HSE06-D3(BJ)//r²SCAN+rVV10 gives the ligand transfer F* + GaCl3 → Cl* + GaFCl2, which hands Cl to a top Ga atom (originally bonded to 3 F and 2 O) on fluorine-passivated β-Ga2O3(010) with 11.6 fluorine atoms per nm² (simulation cell with a 1.37 nm² cross-section parallel to the surface) (remark: not checked against measurements; the surface is metastable, as it has a lower form) an energy of the deepest well located, relative to the separated reactants of -2.11 eV.